First-principles data

| crystal | space group | functional | remark | net magnetic moment μ [μ_B/atom] |
|---|---|---|---|---|
| LaIrAs | I41md | r2SCAN meta-GGA | - | 0.00 |
| Ca2NbO3N | P212121 | r2SCAN+rVV10 | - | 0.00 |
| KLa2CuTeS3 | Cmcm | GGA-PBEsol | - | 0.00 |
| pyrite iridium(IV) selenide | - | r2SCAN meta-GGA | - | 0.00 |
| Ac2Th2O6Te | P4/nmm | r2SCAN meta-GGA | - | 0.00 |
| Li2TlAs | R3m | r2SCAN meta-GGA | - | 0.00 |
| DyThN2 | R-3m | r2SCAN meta-GGA | 4f moments left out | 0.00 |
| Ca3AsN | Imma | r2SCAN+rVV10 | - | 0.00 |
| Na2Zn2AsP | P-6m2 | GGA-PBEsol | - | 0.00 |
| CaPdHg2In2 | Pmma | r2SCAN meta-GGA | - | 0.00 |
| Sr3BiF4 | P4/mmm | r2SCAN meta-GGA | - | 0.00 |
| RhBe3Zn2 | R-3m | r2SCAN meta-GGA | - | 0.00 |